Computed values

Formula & Case & Method & Remark & Result \\
\hline
amorphous MoO3 with 4.1 OH/nm² (model of the native oxide on Mo) & reaction O-H* + Ru(EtCp)2 → O-Ru(EtCp)* + EtCpH (Ru(EtCp)2 = bis(ethylcyclopentadienyl)ruthenium) at a full inhibitor layer of pyridine (bound by pyridine → C5H4N* + H*; 2.0 per nm²), 1.46 nm² surface unit cell & optB88-vdW//r2SCAN+rVV10 & not checked against measurements; a structure isn't fully relaxed; one patch of a glass that a learned potential made & ΔEr for forming the adsorbed products from the non-interacting reactants -0.27 eV \\
a-HfO2 with a surface OH coverage of 6.7 per nm² & reaction [C6H5N]H* + ZnEt2 → [C6H5N]ZnEt* + C2H6 (ZnEt2 = diethylzinc) at a full inhibitor layer of aniline (bound by aniline + OH* → C6H6N* + H2O; 4.2 per nm²), 1.19 nm² surface unit cell & ωB97M-V//r2SCAN+rVV10 & not checked against measurements; one patch of a glass that a learned potential made & transition-state level, with the zero of energy at the separated reactants 1.23 eV; barrier height measured from the adsorbed state 1.91 eV; ΔEr for forming the adsorbed products from the non-interacting reactants -0.47 eV; reaction energy to the fully separated products, referenced to the separated reactants -0.46 eV \\
NH2/NH-terminated amorphous Si3N4 (4.3 NH2/nm², 4.3 NH/nm²) & HfCl4 adsorbed on a full inhibitor layer of phenol (bound by phenol → C6H5O* + H*; 1.7 per nm²), less one molecule per cell,, 1.16 nm² surface unit cell, gas-phase pressure of 10 Pa & transition-state theory on r2SCAN+rVV10 & not checked against measurements; one patch of a glass that a learned potential made; the slab has a lower form; with estimated vibrations & log10 of the equilibrium fractional coverage by the intact molecule at 250 °C, ignoring reactions 0.0 \\
clean (110) surface of molybdenum & reaction [C6H6N]* + Si(OH)(OtBu)3 → OH* + [C6H6N]Si(OtBu)3* (Si(OH)(OtBu)3 = tris(tert-butoxy)(hydroxy)silane) at a full inhibitor layer of aniline (bound by aniline → C6H6N* + ½ H2; 2.6 per nm²), 1.54 nm² surface unit cell & optB88-vdW//r2SCAN+rVV10 & not checked against measurements & transition-state level, with the zero of energy at the separated reactants 1.37 eV; barrier height measured from the adsorbed state 2.55 eV; ΔEr for forming the adsorbed products from the non-interacting reactants -0.33 eV \\
clean (110) surface of tungsten & H2 adsorbed on a full inhibitor layer of aniline (bound by aniline → C6H6N* + ½ H2; 2.7 per nm²), 1.48 nm² surface unit cell, gas-phase pressure of 10 Pa & transition-state theory on rev-vdW-DF2//r2SCAN+rVV10 & r2SCAN+rVV10 missed its lab check on layers' densities and losses & log10 of the equilibrium fractional coverage by the intact molecule at 250 °C, ignoring reactions -7.5 \\
bare TiN(100) & reaction C3H7Cl2Si* + H2 → C3H8Cl2Si + H* at a full inhibitor layer of trichloro(propyl)silane (bound by Si(nPr)Cl3 → SiC3H7Cl2* + Cl*; 1.7 per nm²), 1.78 nm² cell, gas at 10 Pa & transition-state theory on optB88-vdW//r2SCAN+rVV10 & r2SCAN+rVV10 missed its lab check on layers' densities and losses & Arrhenius activation energy of the reaction from the adsorbed state at 250 °C 1.26 eV; lg(k/s⁻¹) for the reaction starting from the adsorbed state, 250 °C 0.1; log10 of the back-reaction rate constant in s⁻¹ at 250 °C 8.5; Arrhenius activation energy for desorption of the gaseous product at 250 °C 1.46 eV; log10 k in s⁻¹ for the product desorption step at 250 °C 3.6; log10 of the reactive sticking probability at 250 °C -17.7 \\
hydroxylated α-cristobalite SiO2(101) (4.9 single silanols/nm²) & reaction O-H* + Hf(MeCp)2Me(OMe) → O-Hf(MeCp)2Me* + MeOH (Hf(MeCp)2Me(OMe) = methoxo(methyl)bis(methylcyclopentadienyl)hafnium), 1.63 nm² surface unit cell & rev-vdW-DF2//r2SCAN+rVV10 & r2SCAN+rVV10 missed its lab check on barriers & barrier height measured from the adsorbed state 0.35 eV; transition-state level, with the zero of energy at the separated reactants -0.65 eV \\
amorphous Al2O3 with 7.2 OH per nm² & reaction [C6H5N]H* + InCp → [C6H5N]In* + CpH (InCp = (cyclopentadienyl)indium) at a full inhibitor layer of aniline (bound by aniline + OH* → C6H6N* + H2O; 4.5 per nm²), less one molecule per cell,, 1.11 nm² cell, gas at 10 Pa & transition-state theory on r2SCAN+rVV10 & not checked against measurements; one patch of a glass that a learned potential made; the slab has a lower form; with estimated vibrations & common logarithm of the net per-site reaction rate in s⁻¹ at 150 °C, competition from other reactions ignored -11.2; common logarithm of the net per-site reaction rate in s⁻¹ at 250 °C, competition from other reactions ignored -9.0; common logarithm of the net per-site reaction rate in s⁻¹ at 350 °C, competition from other reactions ignored -7.5 \\
w-CoO(0001) with a bridging OH density of 5.7 × 10¹⁴ cm⁻² (Co native oxide model) & HfCl4 adsorbed on a full inhibitor layer of 3-hexyne (bound by hexyne + H* → C6H11*; 2.8 per nm²), less one molecule per cell,, 1.40 nm² surface unit cell & r2SCAN+rVV10 & not checked against measurements; includes a rearrangement of the surface & adsorption energy of the intact molecule, negative when bound -3.07 eV \\
amorphous WO3 with 4.1 OH/nm² (model of the native oxide on W) & reaction C6H11O* + H2 → C6H12O + H* at a full inhibitor layer of 3-hexyne (bound by hexyne + H* → C6H11*; 2.7 per nm²), 1.46 nm² surface unit cell, gas-phase pressure of 10 Pa & transition-state theory on r2SCAN+rVV10 & this method missed its lab check on layers' densities and losses; one patch of a glass that a learned potential made; the loss may only thin the layer & common logarithm of the net per-site reaction rate in s⁻¹ at 150 °C, competition from other reactions ignored -24.9; common logarithm of the net per-site reaction rate in s⁻¹ at 250 °C, competition from other reactions ignored -19.6; common logarithm of the net per-site reaction rate in s⁻¹ at 350 °C, competition from other reactions ignored -16.0; common logarithm of the net per-site reaction rate in s⁻¹ at 450 °C, competition from other reactions ignored -13.5 \\
clean (0001) surface of ruthenium & reaction [C4H9S]* + TiI4 → I* + [C4H9S]TiI3 at a full inhibitor layer of butanethiol (bound by BuSH → C4H9S* + ½ H2; 5.7 per nm²), 1.57 nm² surface unit cell, gas-phase pressure of 10 Pa & transition-state theory on optB88-vdW//r2SCAN+rVV10 & not checked against measurements; a higher saddle may lie on the way; an inhibitor lifts off the surface, over an unknown barrier; from a constrained structure, not a true saddle; includes a rearrangement of the surface; the top may be a constrained point on the way into the layer; with estimated vibrations & common logarithm of the net per-site reaction rate in s⁻¹ at 250 °C, competition from other reactions ignored -20.3; common logarithm of the net per-site reaction rate in s⁻¹ at 400 °C, competition from other reactions ignored -16.1; common logarithm of the net per-site reaction rate in s⁻¹ at 550 °C, competition from other reactions ignored -13.4 \\
clean (110) surface of copper & reaction Ru(tmm)(CO)3 → Ru(tmm)(CO)2* + CO* (Ru(tmm)(CO)3 = tricarbonyl(trimethylenemethane)ruthenium), 1.08 nm² surface unit cell, gas-phase pressure of 10 Pa & transition-state theory on r2SCAN+rVV10 & this method missed its lab check on sticking probabilities; a higher saddle may lie on the way; the adsorbed molecule has a nearly broken bond; the product can fall back, so it assumes a further step that takes 1 s; with estimated vibrations & common logarithm of the net per-site reaction rate in s⁻¹ at 150 °C, competition from other reactions ignored -5.3; common logarithm of the net per-site reaction rate in s⁻¹ at 250 °C, competition from other reactions ignored -4.1; common logarithm of the net per-site reaction rate in s⁻¹ at 350 °C, competition from other reactions ignored -3.3; common logarithm of the net per-site reaction rate in s⁻¹ at 450 °C, competition from other reactions ignored -2.7 \\